{"compound": "Ni2HfGe2 (nickel hafnium germanide)", "space_group": "P4/nmm", "method": "SevenNet-0 (machine-learned potential)", "remark": "without LO-TO splitting", "highest optical phonon frequency at Γ [cm⁻¹]": 338}
{"compound": "LaGa6Al intermetallic", "space_group": "P4/mmm", "system": "Tl substitutional on Al (Tl_Al), 1 in 4", "method": "optPBE-vdW", "mean density of states in a window of roughly ±0.4 eV centred on EF [states/eV per atom]": 0.359}
{"compound": "Sc2RuNi", "space_group": "P4/mmm", "method": "r2SCAN meta-GGA", "V/N [Å³ per atom]": 16.0}
{"compound": "Pb3CdSnS5 (lead cadmium tin sulfide)", "space_group": "R3m", "method": "MACE-MPA-0 (machine-learned potential)", "stiffness matrix element C44 [GPa]": 28.77, "Poisson's ratio νH in the Hill approximation": 0.335, "isotropic aggregate VP [km/s]": 3.487, "aggregate shear-wave velocity VS [km/s]": 1.738, "elastic Debye temperature θD [K]": 197.8}